Calculated properties

crystal, space group, system, functional, E_f [eV]
SnPt2S2Se4, Cm, "neutral antisite Sn on the Pt sublattice (Sn_Pt) (next to 6 Se), 36-atom cell, from the pure elements", r2SCAN+D3(BJ), 0.02